DFT-PBE gives the Pb5SeTe4(11-20) surface (space group R-3m, rhombohedral) (t_film = 6.8 Å) (remark: doubtful: it includes the strain energy of another functional's geometry) a surface formation energy of 0.5 J/m². rVV10 predicts that the fluorite CdF2(111) surface (space group Fm-3m, cubic) (t_film = 12.5 Å) (remark: doubtful: it includes the strain energy of another functional's geometry) has a surface formation energy of 0.5 J/m². PET-OMat-S (machine-learned potential) gives the (11-20) surface of InGaPAs (space group R3m) (10.4 Å film) a surface formation energy of 0.6 J/m². rSCAN predicts that the NaCl-type LiH(001) surface (t_film = 10.1 Å) has a surface formation energy of 0.4 J/m².